Simulation summary

When Y2BiSbTe6 (Pm) is calculated with SevenNet-0 (machine-learned potential), the bulk modulus is 37 GPa.
When LaAg3Si (I4mm) is calculated with PBEsol, the bulk modulus is 93 GPa.
We ran MACE-MPA-0 (machine-learned potential) on NaLiTe (P-62m) and found that its bulk modulus is 25 GPa.
We ran LDA on NaAgO2 (C2/c, monoclinic) and found that its bulk modulus is 47 GPa.
When TiNb2WN4 (P3m1, trigonal) is calculated with PET-OMAD-S (machine-learned potential), the bulk modulus is 300 GPa.
When CaO3 (Aea2, orthorhombic) is calculated with PBEsol, the bulk modulus is 79 GPa.
We ran PBEsol on HfAgNiCu (Pmmm, orthorhombic) and found that its bulk modulus is 150 GPa.
When CaNiSn2Ge (I4mm, tetragonal) is calculated with MACE-MPA-0 (machine-learned potential), the bulk modulus is 59 GPa.
We ran PBEsol on Ga6AlAsSb6 (Imm2) and found that its bulk modulus is 54 GPa.
When K2CdF6 (Fm-3m) is calculated with LDA, the bulk modulus is 41 GPa.
We ran PET-OMAD-S (machine-learned potential) on GeHfO3 (R3m, rhombohedral) and found that its bulk modulus is 126 GPa.
We ran SevenNet-l3i5+D3(BJ) (machine-learned potential) on BeCdHg3S5 (R3m, rhombohedral) and found that its bulk modulus is 61 GPa.